Simulation summary

perovskite (SrZrO$_3$)_8 cell with 1 Sr missing and Nb occupying 2 of the Zr positions, lowest-energy configuration found, zero stress, space group P1, pseudocubic axes with a ≤ b ≤ c
functional: DFT (PBEsol)
remark: the same calculation in PBEsol on the r2SCAN+rVV10 structure missed its lab check
optical permittivity along a: 4.87
optical permittivity along b: 4.85
optical permittivity along c: 4.92

perovskite-structured KNbO$_3$, (111) film, 0% equibiaxial in-plane strain, Cm phase, pseudocubic axes labelled so that a ≤ b ≤ c
functional: PBEsol on r2SCAN+rVV10 geometries
remark: this method missed its lab check; functionals give different space groups
optical permittivity along a: 5.58
optical permittivity along b: 5.49
optical permittivity along c: 5.49

anatase TiO$_2$:In,Ta (1 In and 1 Ta at Ti sites, 16-formula-unit cell), most favorable arrangement found, cell and ions relaxed, space group Pm, axes referred to ideal anatase, a ≤ b
functional: PBEsol on r2SCAN+rVV10 geometries
remark: this method missed its lab check
optical permittivity along a: 6.55
optical permittivity along b: 6.50
optical permittivity along c: 5.96

perovskite-structured LaLuO$_3$, (111) film at 0% biaxial strain, space group Pnma, pseudocubic axes a ≤ b ≤ c
functional: PBEsol on r2SCAN+rVV10 geometries
remark: this method missed its lab check
optical permittivity along a: 4.71
optical permittivity along b: 4.71
optical permittivity along c: 4.53

RP Ba$_4$Zr$_3$O$_{10}$, (001) film strained biaxially by -2%, Cmce (formerly Cmca), ideal RP cell axes, a ≤ b
functional: DFT (PBEsol)
remark: the same calculation in PBEsol on the r2SCAN+rVV10 structure missed its lab check; the Ruddlesden-Popper cell can't hold tilts that may lower it
optical permittivity along a: 4.76
optical permittivity along b: 4.76
optical permittivity along c: 4.80

Ruddlesden-Popper Sr5Ti4O13 with 1 La for Sr and 1 Sc for Ti in 2 formula units, lowest arrangement found, stress-free, space group P1, the ideal Ruddlesden-Popper cell's axes a ≤ b
functional: PBEsol on r2SCAN+rVV10 geometries
remark: this method missed its lab check
optical permittivity along a: 5.64
optical permittivity along b: 5.64
optical permittivity along c: 5.47

a (100) superlattice of anatase TiO2 and HfO2, 2 and 2 cation planes in turn, stress-free, space group Pmna, the ideal anatase cell's axes
functional: DFT (LDA)
remark: the same calculation in PBEsol on the r2SCAN+rVV10 structure missed its lab check; functionals give different space groups
optical permittivity along a: 5.45
optical permittivity along b: 5.28
optical permittivity along c: 5.10

Ruddlesden-Popper Sr$_4$Ti$_3$O$_{10}$ with Sr-site Ba substitution (x = 2/2 per formula unit), lowest arrangement found, stress-free, space group Cm, the ideal Ruddlesden-Popper cell's axes a ≤ b
functional: PBEsol on r2SCAN+rVV10 geometries
remark: this method missed its lab check
optical permittivity along a: 5.84
optical permittivity along b: 5.84
optical permittivity along c: 5.57

perovskite (BaZrO$_3$)_8 cell with 1 O missing and Mg occupying 1 of the Zr positions, most favorable arrangement found, cell and ions relaxed, space group Cm (No. 8), referred to pseudo-cubic axes a ≤ b ≤ c
functional: DFT (LDA)
remark: the same calculation in PBEsol on the r2SCAN+rVV10 structure missed its lab check
optical permittivity along a: 4.76
optical permittivity along b: 4.76
optical permittivity along c: 4.76

8-formula-unit perovskite BaZrO$_3$ cell containing 2 Gd in place of Ba and 1 vacant Ba site, lowest-energy configuration found, zero stress, Pmm2, pseudocubic axes a ≤ b ≤ c
functional: PBEsol on r2SCAN+rVV10 geometries
remark: this method missed its lab check
optical permittivity along a: 4.79
optical permittivity along b: 4.89
optical permittivity along c: 4.88

rock-salt MgO with 1 Ga for Mg and 1 Li for Mg in 16 formula units, lowest arrangement found, stress-free, space group I4/mmm, pseudocubic axes a ≤ b ≤ c
functional: PBEsol on r2SCAN+rVV10 geometries
remark: this method missed its lab check
optical permittivity along a: 3.24
optical permittivity along b: 3.24
optical permittivity along c: 3.24

perovskite SrTiO$_3$:Nd,Al (2 Nd_Sr + 2 Al_Ti per 8 f.u.), one quasi-random cell, stress-free, space group Amm2, pseudocubic axes a ≤ b ≤ c
functional: DFT (LDA)
remark: the same calculation in PBEsol on the r2SCAN+rVV10 structure missed its lab check
optical permittivity along a: 5.77
optical permittivity along b: 5.73
optical permittivity along c: 5.73

RP-phase Sr$_4$Ti$_3$O$_{10}$ co-doped with 1 La at the Sr site and 1 Sc at the Ti site per 2 f.u., lowest-energy configuration found, zero stress, SG P1, ideal RP-cell axes a ≤ b
functional: PBEsol on r2SCAN+rVV10 geometries
remark: this method missed its lab check; the Ruddlesden-Popper cell can't hold tilts that may lower it
optical permittivity along a: 5.44
optical permittivity along b: 5.50
optical permittivity along c: 5.28

a (111) superlattice of rock-salt MgO and ZnO, 3 and 1 cation planes in turn, stress-free, space group R-3m, pseudocubic axes a ≤ b ≤ c
functional: DFT (PBEsol)
remark: the same calculation in PBEsol on the r2SCAN+rVV10 structure missed its lab check
optical permittivity along a: 3.58
optical permittivity along b: 3.58
optical permittivity along c: 3.58

perovskite-type SrHfO$_3$ in which carbon replaces 1 of the hafnium atoms in 8 formula units, unstressed, P1 symmetry, axes ordered a ≤ b ≤ c (pseudocubic)
functional: PBEsol on r2SCAN+rVV10 geometries
remark: this method missed its lab check
optical permittivity along a: 4.18
optical permittivity along b: 4.19
optical permittivity along c: 4.23

perovskite SrZrO3 with 1 Sc for Zr and 1 F for O in 8 formula units, lowest arrangement found, stress-free, space group P1, pseudocubic axes a ≤ b ≤ c
functional: PBEsol on r2SCAN+rVV10 geometries
remark: this method missed its lab check
optical permittivity along a: 4.58
optical permittivity along b: 4.59
optical permittivity along c: 4.46

a (100) superlattice of anatase TiO2 and GeO2, 2 and 2 cation planes in turn, stress-free, space group Pmna, the ideal anatase cell's axes
functional: DFT (PBEsol)
remark: the same calculation in PBEsol on the r2SCAN+rVV10 structure missed its lab check
optical permittivity along a: 5.27
optical permittivity along b: 5.38
optical permittivity along c: 5.25